* monoclinic ScTaIr2 (Pm, #6): HSE06 formation energy -0.9 eV/atom
* Y3GaN (Pm-3m): r2SCAN average volume per atom 21 Å^3/atom
* orthorhombic Rb2K3AgO2Te (Pmm2, #25), under biaxial strain of +3% in the (100) plane, other dimensions fixed: MACE-MPA-0 (machine-learned potential) strain energy 9.173 meV per atom, avg. in-plane stress (+ = tension) 1.375 GPa
* AgTlSnF6 (P312): PBEsol effective mass of electrons 0.65 m0
* trigonal Hf2ZrSeTe5 (P3m1, #156): HISS+SOC electronic density of states near the Fermi level (within about 0.2 eV) 0.108 states/eV per atom
* orthorhombic Al4NP2As (Pmm2, #25), uniaxial [001] strain of +1%: HSE06 theoretical band gap 1.5 eV
* cubic CrAg3S4 (P-43m, #215): PBEsol (remark: without LO-TO splitting) ω_max(Γ) 377 1/cm
* Mg2ZnSeTe2 (I-4m2): HSE06 theoretical smallest direct gap 2.441 eV, mh* (harmonic average over directions) 0.402 m0
* AuPSe2 (P1): LDA electronic density of states near the Fermi level (within about 0.4 eV) 0.246 states/eV per atom
* orthorhombic ZnSiO3 (zinc metasilicate) (Amm2, #38): mBJ (remark: doubtful) mh* (harmonic average over directions) 2.117 m0
* monoclinic Mg2CdI6 (C2/m, #12): r²SCAN+D3(BJ) (remark: without LO-TO splitting) ω_max(Γ) 243 1/cm
* tetragonal Mg2CdZnS4 (I-42m, #121): PBEsol static dielectric constant ε0 8
* trigonal SnPtS2Se2 (P-3m1, #164), (0001) in-plane biaxial strain of -1%: rev-vdW-DF2 lowest zone-center optical phonon frequency (negative if imaginary) 29.61 1/cm
* InAl4Sb2P3 (Cm): MS-B86bl (remark: doubtful) mh* (harmonic average over directions) 0.373 m0
* YZnGa (P63mc), at 4 GPa: PBEsol lowest zone-center optical phonon frequency (negative if imaginary) 120.1 1/cm
* rhombohedral HgGa4Sb4S (R3m, #160): PBEsol formation energy -0.2 eV/atom